Computed values

Task: estimate the r²SCAN-D4//rev-vdW-DF2 result for solid Ni(C12H28NP2STe)2 (C12H28NP2STe has SMILES CC(C)P(=S)(N=P([Te-])(C(C)C)C(C)C)C(C)C) (molecular solid, P-1, 1 f.u. per primitive cell) (remark: the same calculation in rev-vdW-DF2 missed its lab check on differences between like compounds).
Answer: static sublimation energy without vibrational contributions 200.4 kJ/mol, sublimation enthalpy ΔH_sub at 298 K 197.6 kJ/mol and DFT-D4 dispersion term in the electronic sublimation energy 139.4 kJ/mol